First-principles data

Formula  Case  Theory  Remark  Isotropic hyperfine parameter a(⁶⁹Ga) [MHz]  Axial hyperfine coupling constant b of ⁶⁹Ga (with A∥ = a + 2b) [MHz]
GaN  N_i-Sc_Ga complex, charge +2, spin 1/2, about Cs symmetry, nucleus: Ga with 3 N at 1.87 Å, 2.56 Å from the atom with the most spin  DFT-HSE06  the isotropic part lacks core polarization  4.98  0.32